First-principles data

Crystal & System & Theory & Remark & Result \\
\hline
amorphous Ru$_{46}$W$_{28}$N$_{26}$ with an W vacancy & avg. over sites & PBEsol on r2SCAN geometries & not checked against measurements; a learned potential made the glass; only 2 sites gave a value; sites were chosen for an easy hop of the host's atom & barrier for a neighbouring W atom to hop in 1.29 eV \\
zinc blende Si$_{0.5}$Ge$_{0.5}$ & P$_\text{i}$ diffusion, an ordered alloy, path: the lowest for long-range travel, charge +1 & DFT (r2SCAN) & a rival form or path lies close; not checked against measurements & migration barrier at a hydrostatic volume change of -1.5% 0.440 eV; migration barrier at a hydrostatic volume change of +1.5% 0.494 eV; migration barrier at -2% biaxial strain in the (001) plane in the most favourable orientation 0.571 eV; migration barrier at +2% biaxial strain in the (001) plane in the most favourable orientation 0.607 eV; migration barrier at -1% strain under uniaxial stress along [110] in the most favourable orientation 0.449 eV; migration barrier at +1% strain under uniaxial stress along [110] in the most favourable orientation 0.445 eV \\